When InS3Si [R-3] is calculated with HSE06, the calculated band gap is 2.13 eV.
When antifluorite Mg2Ge [Fm-3m] is calculated with r2SCAN, the calculated band gap is 0.44 eV. When it is measured, the band gap is 0.54 eV (antifluorite, 298 K).